formula & system & theory & remark & a$_{iso}$(²⁷Al) [MHz] & ²⁷Al dipolar hyperfine coupling b (A$_∥$ = a$_{iso}$ + 2b) [MHz] \\
\hline
alpha-Al$_2$O$_3$ & pair made of N replacing O and N replacing O, charge -1, spin 1/2, about C1 symmetry, nucleus: Al with 5 O at 1.87 to 2.01 Å and 1 N at 1.98 Å, 1.98 Å from the atom with the most spin & PBEsol on HSE06 geometries & the isotropic part lacks core polarization & 7.36 & 2.31 \\
AlN & antisite N on the Al sublattice, charge +3, spin 1/2, about Cs symmetry, nucleus: Al with 4 N at 1.87 to 1.91 Å, 1.91 Å from the atom with the most spin & r2SCAN on HSE06 geometries & the isotropic part lacks core polarization & -26.1 & 1.29 \\